First-principles data

[rMS-RPBEl] Al₃In₂N₈Sc₃ [#160]: theoretical max. energy gap near E_F = 1.088 eV, theoretical HOMO-LUMO gap = 1.088 eV
[HISS] gamma-indium(II) selenide: theoretical max. energy gap near E_F = 1.464 eV, theoretical HOMO-LUMO gap = 1.464 eV [measured: band gap = 1.29 eV (γ)]